Calculated properties

compound & space group & case & method & remark & result \\
\hline
beta1-Cu3Al & - & substitutional silicon impurity at the copper site (next to 4 Al and 4 Cu), 1 out of 24 & DFT (r2SCAN) & - & density of states within about 0.4 eV of the Fermi level 0.250 states/eV per atom \\
Y5Sn3 & No. 193 & substitutional zinc impurity at the tin site, 1 out of 12 & BEEF-vdW & - & density of states within about 0.4 eV of the Fermi level 0.765 states/eV per atom \\
CaAg2TeSe4 & No. 74 & neutral tellurium antisite on the calcium site, simulation box of 32 atoms & DFT (r2SCAN) & - & density of states within about 0.4 eV of the Fermi level 0.237 states/eV per atom \\
MnFe6Ge6 & P6/mmm & - & hybrid DFT (HSE06) & - & density of states within about 0.4 eV of the Fermi level 0.331 states/eV per atom; spin polarisation near the Fermi level -5.65 %; largest spin moment on one atom 4.256 μB \\
ordered Sn1.5Si5.5C & No. 156 & - & vdW-DF3-opt1 & - & density of states within about 0.4 eV of the Fermi level 0.135 states/eV per atom \\
Ag4Cu5 & No. 156 & substitutional gold impurity at the silver site (site 3 of 4), 25% Au-doped & DFT (r2SCAN) & - & density of states within about 0.4 eV of the Fermi level 0.278 states/eV per atom \\
PdZnIn4 & No. 123 & substitutional thallium impurity at the indium site, 1 out of 16 & hybrid DFT (HSE06) & - & density of states within about 0.4 eV of the Fermi level 0.288 states/eV per atom \\
SnPt3Se8 & No. 164 & substitutional niobium impurity at the platinum site (site 1 of 2), 1 out of 9 & r2SCAN+D3(BJ) & - & density of states within about 0.4 eV of the Fermi level 0.173 states/eV per atom \\
Zr7In & Fm-3m & neutral Zr vacancy (next to 2 In and 10 Zr), 32-atom cell & SOGGA11 & - & density of states within about 0.4 eV of the Fermi level 1.421 states/eV per atom \\
CaY2TiP4 & P2/m & - & DFT (PBEsol) & - & density of states within about 0.4 eV of the Fermi level 0.222 states/eV per atom \\
Mg14ZrAl & Amm2 & Cd substituting for Mg (site 7 of 7), 7.14% Cd & MS-B86bl & - & density of states within about 0.4 eV of the Fermi level 0.447 states/eV per atom \\
Pd13B2 & No. 2 & - & DFT (PBEsol) & - & density of states within about 0.4 eV of the Fermi level 1.027 states/eV per atom \\
IrPt3Sb8 & R-3 & - & hybrid DFT (HSE06) & doubtful & density of states within about 0.4 eV of the Fermi level 0.341 states/eV per atom \\
Au4In2Sb & No. 11 & neutral indium antisite on the gold site (10-fold site), simulation box of 28 atoms & DFT-LDA & - & density of states within about 0.4 eV of the Fermi level 0.398 states/eV per atom \\
Pd3AgCu2Au2In4 & No. 156 & - & TASK & - & density of states within about 0.4 eV of the Fermi level 0.289 states/eV per atom \\
Ti3Bi & C2 & neutral Ti vacancy (8-fold site), 32-atom cell & DFT (PBEsol) & - & density of states within about 0.4 eV of the Fermi level 1.126 states/eV per atom \\